DFT results

PBEsol ΔSCF on r²SCAN+rVV10 geometries gives a surface Al atom (bonded to 3 O, and to O of the adsorbate; 0.3 Å above the adsorbate-free surface's top heavy atom) beside intact adsorbed Si(OEt)4 on bare α-Al2O3(0001) (coverage 0.73 per nm²) (remark: its lab check passed, but had no case like this; its calibration, in a metal, may not carry over) a core-level Al 2p3/2 binding energy (from the vacuum level of the adsorbate-free surface, calibrated to one measured line) of 78.46 eV.